[r2SCAN+SOC] rhombohedral RuIrNi₂Al₄ in R3̄m, rhombohedral, Pt-on-Ir substitution (Pt_Ir), 1 in 4: density of states within about 0.4 eV of the Fermi level = 0.471 states/eV per atom
[vdW-DF3-opt2] tetragonal LaIr₂GeSi in I4mm, tetragonal, (100) facet, 16.5 Å film (remark: doubtful: it includes the strain energy of another functional's geometry): surface energy = 1.80 J/m2
[r2SCAN+SOC] monoclinic NbPd in C2/m, monoclinic: density of states within about 0.2 eV of the Fermi level = 0.717 states/eV per atom, mean Fermi velocity = 4.234 10⁵ m/s
[HSE] ordered W₀.₅Mo₀.₅STe, Cl-on-S substitution (Cl_S) (next to 1 Mo and 2 W) in a sheet, 1 in 12 (remark: doubtful): work function = 3.49 eV
[r²SCAN] rhombohedral ordered CdS₀.₅Te₀.₅ in R3m, rhombohedral: calculated smallest direct gap = 0.455 eV
[AM05] Ga2Al2AsSb3 in Pm: calculated widest gap near the Fermi level = 0.373 eV, calculated gap between filled and empty levels = 0.373 eV
[HISS] Mg5Si3 in I4/mcm, Pb substituting for Mg (5-fold site), 1 in 40: density of states within about 0.4 eV of the Fermi level = 0.249 states/eV per atom
[GGA-PBEsol] alpha-TeVO₄, Ta-on-vanadium substitution (Ta_V), 1 in 8: substitution energy = -1.11 eV
[r2SCAN+SOC] YIn7P8 in P4/mmm, far pair (remark: doubtful): interaction energy of the pair (negative for attraction) = -0.012 eV
[optB86b-vdW] hexagonal IrB in P6̄m2, hexagonal, (112̄0) facet, 4.5 Å film: calculated band gap = 0.00 eV
[r²SCAN] NiBi₂F₈, 2D slab: ionization potential = 7.78 eV
[SevenNet-l3i5 (machine-learned potential)] monoclinic V₂MnPd₈ in C2/m, monoclinic, (001) facet, 11.7 Å film: surface energy = 1.50 J/m2
[HLE17] Ti₂MnTe₆, neutral antisite Mn on the Te sublattice (Mn_Te) (next to 2 Mn and 1 Ti) in a sheet, 27-atom cell: density of states within about 0.4 eV of the Fermi level = 0.476 states/eV per atom, spin polarisation near the Fermi level = 42.37 %, net spin moment of the cell = 16.86 μB, largest spin moment on one atom = 3.863 μB
[rVV10] monoclinic CaMnCl₄ in P2/m, monoclinic: lowest optical phonon at the zone centre (negative if imaginary) = 69.99 cm⁻¹
[optB88-vdW] Ni2In-type FeNiGe, (112̄0) facet, 8.0 Å film (remark: not the ground state): calculated band gap = 0.00 eV
[PET-OMat-S (machine-learned potential)] trigonal Rh₃NiAl₆ in P3m1, trigonal: elastic constant C44 = 56.91 GPa, Poisson's ratio (Hill average) = 0.319, longitudinal speed of sound in a polycrystal = 6.117 km/s, transverse speed of sound in a polycrystal = 3.156 km/s, elastic Debye temperature = 424.7 K
[mBEEF] hexagonal Cd₂Cu₃Ga in P6₃/mmc, hexagonal: calculated band gap = 0.00 eV
[MACE-MPA-0 (machine-learned potential)] tetragonal ScIr₂In in P4/mmm, tetragonal, neutral In vacancy (V_In), 32-atom cell, from the pure elements: formation energy = 2.91 eV
[r²SCAN] tetragonal ordered BaMg₀.₅Zn₁.₅Al₂ in P4̄m2, tetragonal: lattice constant a = 4.508 Å, lattice constant c = 11.57 Å
[r²SCAN] tetragonal Mn₄CoNi₁₅ in P4/mmm, tetragonal: density of states within about 0.4 eV of the Fermi level = 0.679 states/eV per atom, spin polarisation near the Fermi level = -46.39 %, largest spin moment on one atom = 3.651 μB
[r²SCAN] monoclinic HgIn₂PbCl₄ in C2/m, monoclinic: volume = 30.1 Å³/atom
[HSE] orthorhombic LiSc₂NbN₄ in Fmm2, orthorhombic, neutral Li vacancy (V_Li), 32-atom cell, from the pure elements (remark: doubtful: it includes the strain energy of another functional's geometry): formation energy = 4.02 eV
[rVV10] TeSe2 in C2, sheet, 1 layer: electron affinity = 4.02 eV
[LDA] Au₃In₅Sn, slab model of the (010) surface, about 14 Å thick ({110} on the underlying cubic axes): work function = 4.30 eV
[r²SCAN] tetragonal ZnV₂O₄, Na-on-vanadium substitution (Na_V), 1 in 8 (remark: not the ground state): lattice constant a = 5.983 Å, lattice constant c = 8.279 Å, mean distance from the doped site to its 6 nearest neighbours = 2.223 Å, change in volume per atom = 0.810 %
[HSE] V4ZnGeC2 in P-6m2, S substituting for C, 1 in 8: density of states within about 0.4 eV of the Fermi level = 0.397 states/eV per atom
[SevenNet-l3i5 (machine-learned potential)] monoclinic ZnSeF in C2, monoclinic: formation energy = -1.30 eV/atom
[r²SCAN] orthorhombic TiWB₂ in Pmc2₁, orthorhombic, (010) facet, 13.4 Å film: density of states within about 0.2 eV of the Fermi level = 0.358 states/eV per atom
[MACE-MPA-0 (machine-learned potential)] tetragonal LaPdCuSn₂ in P4/nmm, tetragonal, (100) facet, 4.5 Å film: surface energy = 0.80 J/m2
[r²SCAN] Y2Pt2Bi in P4/mbm, (100) surface, 11.8 Å film: work function = 3.40 eV
[GGA-PBEsol] orthorhombic SrNiRuGe₂ in F222, orthorhombic (remark: doubtful: it relaxed to a cell whose proportions differ from the given one's by over 8%): density of states within about 0.4 eV of the Fermi level = 0.452 states/eV per atom, energy of mixing from SrRu2Ge2 and SrNi2Ge2 in the I4/mmm structure = -1.798 meV/atom
[r²SCAN] ordered Hf₀.₅Ti₀.₅VO₄, slab model of the (100) surface, about 10 Å thick (on the ordered crystal's own axes), with Se for the outermost O: density of states within about 0.2 eV of the Fermi level = 0.348 states/eV per atom, spin polarisation near the Fermi level = 84.08 %, largest spin moment on one atom = 1.382 μB